First-principles data

Al4 As4 K3 O2 Rb1 (P1); SevenNet-0+D3(BJ) (machine-learned potential); bulk modulus 29 GPa
LaCuO3 (Pbcm); r2SCAN+D3(BJ); calculated band gap 1.21 eV
TiMnRuSi (F-43m), neutral C interstitial, 32-atom cell, from the pure elements; r2SCAN+rVV10; formation energy 1.28 eV
S1 Se1 Sn1 Zn1 (R3m), atomically thin sheet, number of layers: 2; HSE06@PBE (remark: doubtful); electron affinity 3.76 eV
Ag3 Bi8 Cu1 Pt4 (P-3m1); SOGGA; calculated band gap 0.00 eV
Al1 Cu2 Eu1 (C2/m); DFT-r2SCAN; volume 19.8 Å³ per atom
Al5 Rh4 Ru1(110) slab (P4/mmm), 4.2 Å slab; BEEF-vdW; work function 4.95 eV
Ga1 In1 O4 Zn1 (R3m), Rh(Zn), site fraction 1/7; DFT-r2SCAN; lattice constant a 3.331 Å; lattice constant c 25.66 Å; mean distance from the doped site to its 4 nearest neighbours 2.105 Å; change in volume per atom 0.883 %